Simulation summary

When Rb₄MoS₄ (space group P-43m, No. 215) (+3.6% [110]/[001] shear strain) is calculated with rSCAN, the theoretical band gap is 0.80 eV.

We ran OFR2 on YSn₂N₃ (space group I4/mmm, No. 139) and found that its theoretical band gap is 0.00 eV.

We ran mBEEF on Ag₅SbO₄Se (space group P4/nmm, No. 129) (lattice parameters set to Ag₅PO₄Se values) (remark: doubtful: so small a gap may close between the k-points) and found that its theoretical band gap is 0.03 eV.

We ran r2SCAN on BaBi₂HfO₆ (space group R3, No. 146) (+2.25% [0001]/[1-100] shear strain) and found that its theoretical band gap is 3.31 eV.

We ran HSEsol on ZrAuIn (space group P-42m) and found that its theoretical band gap is 0.00 eV.

We ran HSE06 on FeMoSe4Cl (space group P4/nmm) and found that its theoretical band gap is 0.00 eV.

We ran HSE06 on ScBiO₄ (space group Cmmm, No. 65) (-0.5% equibiaxial strain in (010)) and found that its theoretical band gap is 1.98 eV.

We ran r2SCAN+D3(BJ) on SnW₂O₈ (space group P-3m1, No. 164) and found that its theoretical band gap is 4.60 eV.

When TaRuCo₂ (space group I4/mmm, No. 139) is calculated with LDA (VWN), the theoretical band gap is 0.00 eV.

We ran PBE0@PBE on Ga₂AlP₃ (space group Cm, No. 8) (Cm site ordering, fraction of unlike pairs = 44%) and found that its theoretical band gap is 2.85 eV.

When B2S2O9 (space group C2) (+0.5% biaxial strain in the (001) plane) is calculated with r2SCANh, the theoretical band gap is 8.93 eV.

When CoPt₂Ni₅ (space group I4/mmm, No. 139) (uniaxial strain ∥ [001]: +1.5%) is calculated with PBEsol+DMFT, the theoretical band gap is 0.00 eV.

When CoCuAgAl₃ (space group I4/mmm, No. 139) is calculated with PBEsol, the theoretical band gap is 0.00 eV.

We ran HSE06 on BaAgPO4 (space group I-4) and found that its theoretical band gap is 4.18 eV.

When Ag₃In₂ (space group P-3m1, No. 164) is calculated with BEEF-vdW, the theoretical band gap is 0.00 eV.

We ran LDA on TiWPt₂Al₄ (space group Pmm2, No. 25) and found that its theoretical band gap is 0.00 eV.

When Cs₂K₄I₅Br (space group Amm2, No. 38) is calculated with MS0, the theoretical band gap is 4.59 eV.

When Pb₂SnNb₃O₉ (space group Cmmm, No. 65) (+3.38% [100]/[001] shear strain) is calculated with r2SCAN, the theoretical band gap is 0.00 eV.

We ran LAK on B4BiAsSb2 (space group Amm2) (+0.8% biaxial strain in the (001) plane) and found that its theoretical band gap is 0.83 eV.

We ran B3LYP on BaAg₂HfTeS₂Se (space group P1, No. 1) and found that its theoretical band gap is 2.81 eV.

When Mo₂AuSe₄ (space group Fd-3m, No. 227) is calculated with HSE06 (remark: not the ground state), the theoretical band gap is 0.00 eV.

When Lu2BiO2 (space group I4/mmm) is calculated with LAK, the theoretical band gap is 0.00 eV. Measurements on it find a band gap of 0 eV (ThCr2Si2 type, a metal, no gap).

When AlRhCu₂Ni₂ (space group Imm2, No. 44) is calculated with HISS, the theoretical band gap is 0.00 eV.

We ran HSE06@PBE on SnZnO₂ (space group P2₁/m, No. 11) (under 10 GPa) and found that its theoretical band gap is 0.91 eV.